crystal  case  functional  atomic spin population (Voronoi partitioning) [electrons]
c-Si  pair made of substitutional gold and substitutional nitrogen (Au<sub>Si</sub>–N<sub>Si</sub>), charge -1, spin 1/2, about Cs symmetry, nucleus: Si with 4 Si at 2.35 to 2.37 Å, 3.78 Å from the atom with the most spin, mean of 2 alike  PBEsol on HSE06 geometries  0.042